DFT results

RPBE//r2SCAN+rVV10 run on α-AlF₃(011̄2) decorated with a single added AlF₃ unit, ligand transfer F* + Ga(NMe2)3 → NMe2* + GaF(NMe2)2, which hands NMe2 to the added Al atom (originally bonded to 5 F), surface unit cell of 1.92 nm² (remark: not checked against measurements) finished: adsorption energy before reaction (negative if bound) = -0.19 eV, reaction energy before product desorption, relative to the separated reactants = -0.63 eV, net reaction energy including product desorption, relative to the separated reactants, for the lowest-energy surface form found = 0.02 eV
r2SCAN+rVV10 run on CaTiO₃-based perovskite alloy with 6 Ba on the Ca sublattice and 6 Zr on the Ti sublattice per 8 formula units, SG P1, 1 SQS cell, unstressed (remark: not checked against measurements) finished: mean distance between titanium and its coordinating neighbours = 1.939 angstrom, shortest bond distance involving titanium = 1.804 angstrom, Ti effective coordination number = 4.9, maximum displacement of titanium atoms from their ideal sites = 0.22 angstrom, maximum displacement of oxygen atoms from their ideal sites = 0.50 angstrom
harmonic transition-state theory on RPBE//rev-vdW-DF2 run on the reaction CHC* → CH* + C* on Si/Ti-terminated Ti5Si3(0001) (remark: the program warned about an electronic state) finished: 200 °C forward rate constant, log10(k/s⁻¹) = -8.8, 300 °C forward rate constant, log10(k/s⁻¹) = -4.9, 400 °C forward rate constant, log10(k/s⁻¹) = -2.1
r2SCAN on r2SCAN+rVV10 geometries run on bare zinc-blende ZnS(110), C atom (bonded to H, N and C; one of 2 alike) of intact adsorbed pyridine, surface coverage 0.82 nm⁻² (remark: less sure, as electrons probably drifted into a level that the hole pulls down) finished: final-state partial charge on C from Bader analysis, including the charge of the core hole = -0.70 e, number of electrons gained by the adsorbate on core-hole formation from Bader analysis, which overestimates the charge transfer = 0.21
HSE06 on r2SCAN+rVV10 geometries run on slab model of the tetragonal HfO₂ (101) surface (P42/nmc, free-standing, 3 cation layers), indices for (a, b, c) = (3.6, 3.6, 5.2) Å, 4 H₂O(ads) per 45 Å² on each side (remark: not checked against measurements; the bare film is only metastable; it may have no barrier to the lower form; sensitive to the arrangement of H; only metastable) finished: ionization potential change ΔI compared with the bare slab (bulk valence band top to vacuum level, both faces averaged) = -1.93 eV
r2SCAN on r2SCAN+rVV10 geometries run on bare Cu(111) surface, surface Cu atom (bonded to 9 Cu, and to Sn of the adsorbate; level with the adsorbate-free surface's top heavy atom; one of 3 alike) beside reacted Sn(NMe2)4 (split into C6H18N3Sn (on Cu) and C2H6N (on Cu)), surface coverage 0.67 nm⁻² (remark: other products may be lower) finished: ground-state Bader charge of Cu = -0.08 e, final-state partial charge on Cu from Bader analysis, including the charge of the core hole = 0.42 e, initial-state Cu 2p3/2 CLS range over like atoms (max − min) = 0.26 eV
r2SCAN molecular dynamics run on Ru(0001), with a quarter layer of O in hcp hollows (2×2), recoil ejection of O from the surface, outermost O atom with 3 O-Ru bonds to the surface, 6.322 eV recoil along the outward surface normal, 1.01 nm² cell, 0 K, single trajectory finished: E_⊥(O) at t = 6.41 fs = 4.88 eV, E_⊥(O) at t = 14.41 fs = 2.47 eV, E_⊥(O) at t = 26.23 fs = 1.14 eV, E_⊥(O) at t = 39.73 fs = 0.70 eV, E_⊥(O) at t = 60.73 fs = 0.48 eV
r2SCAN molecular dynamics run on BN, B primary knock-on atom (PKA), hexagonal BN structure, atom with 3 N neighbours, 192 atoms at 0 K, lattice from r2SCAN+rVV10, recoil direction [0.37 -1 0.63 0.62] (58° from a bond), passing 0.6 Å from the N atom 4.1 Å along the path, one run with a 39.1 eV recoil finished: displacement of the primary knock-on atom from its lattice site at 22.89 fs = 3.64 angstrom, displacement of the primary knock-on atom from its lattice site at 35.22 fs = 3.89 angstrom, displacement of the primary knock-on atom from its lattice site at 51.01 fs = 4.30 angstrom, displacement of the primary knock-on atom from its lattice site at 77.38 fs = 5.26 angstrom, displacement of the primary knock-on atom from its lattice site at 114.76 fs = 5.48 angstrom, displacement of the primary knock-on atom from its lattice site at 171.68 fs = 5.41 angstrom
hybrid DFT (HSE06) run on zinc-blende GaAs [F-43m], Sn on As's site, net spin 1 μB at charge 0 and 0 μB at charge -1 (remark: such values missed their lab check) finished: ħΩ (charge 0, 0/-1 configuration coordinate) = 15 meV, reorganization energy in charge state -1, from the optimized geometry of charge state 0 = 0.16 eV, Huang–Rhys factor in charge state -1, starting from the geometry of charge state 0 = 8.0, ħΩ (charge -1, 0/-1 configuration coordinate) = 19 meV, emission FWHM at 0 K for electron capture in charge state 0 = 0.15 eV
r2SCAN with HSE06 band edges run on tetragonal BaTiO₃ [#99], Ce_Ti, under the most favourable growth conditions for the dopant, Δμ_Ce = -4.51 eV and Δμ_Ti = -4.41 eV relative to the elemental phases (remark: the perfect host is probably unstable at 0 K; not checked against measurements) finished: defect formation energy ΔH_D,q (q = 0, E_F = E_V) = 0.73 eV, formation energy for E_F in the middle of the band gap = 0.73 eV
RPBE ΔSCF on r2SCAN+rVV10 geometries run on Ir(111), with a quarter layer of O in fcc hollows (2×2), Br atom (in Br3Ti; bonded to Ti) of reacted TiBr4 (split into Br3Ti (on Ir and O) and Br (on Ir)), coverage 0.98 per nm² (remark: not checked against measurements; other products may be lower) finished: Br 3d5/2 BE shift (after adding the work function of the surface without adsorbates, reference: Br attached to Ti in TiBr₄ vapor) = -2.39 eV
ωB97M-V//ωB97X-D3(BJ) run on the reactant complex of the gas-phase protolysis HfF4 + CH3CH2OH → Hf(CH3CH2O)F3 + HF, singlet (remark: not checked against measurements) finished: 298 K enthalpy referenced to the isolated reactants = -93.0 kJ mol⁻¹
B2GP-PLYP-D3(BJ)//ωB97X-D3(BJ) run on gas-phase ion-pair formation e⁻ + MnCp(CO)2(NCMe) → MnCp(CO)(NCMe)⁻ (rearranged) + CO⁺ + e⁻, NCMe: acetonitrile (remark: not checked against measurements; the double hybrid and the other functionals disagree; a ground state's spin is unsure) finished: thermodynamic threshold energy at 0 K = 16.38 eV
PBEsol + non-self-consistent spin-orbit coupling on rescaled r2SCAN geometries run on PdSi [#62], freestanding 1.12 nm (100) film, [010] transport at 300 K, 16 atomic layers, two Si-terminated surfaces with an as-cut outer Si–Pd interlayer distance of 0.97 Å (remark: not checked against measurements) finished: Sharvin conductance per unit width = 6.05 G₀/nm, G_ballistic/A = 0.421 ×10¹⁵ S/m², ratio of ballistic conductance per cross-sectional area to that of the bulk = 0.856, conductivity ratio σ/σ_bulk assuming equal, constant relaxation times = 0.627
LC-ωPBE-D3(BJ)/SMD//B3LYP-D4 run on reaction of Ti(OH)₃-NH₂ (a model cluster for the oxidized titanium nitride surface) with H₂O₂ in water that breaks the Ti–N bond without O–O cleavage, with 3 extra explicit water molecules and 1 M etchant, route where the new group first attaches to the metal (remark: this method missed its lab check; no saddle was found, so a constrained structure stands in for it; includes the metal's uptake of water; the metal may hold too few waters) finished: ΔG of TS1 for Ti-O bond formation at 25 °C with respect to the separate reactants = 2.5 kJ mol⁻¹
ωB97M-V without VV10//ωB97X-D3(BJ) run on gaseous Te(NH2)(OtBu), name: amido(tert-butoxo)tellurium finished: μ_tot = 1.56 D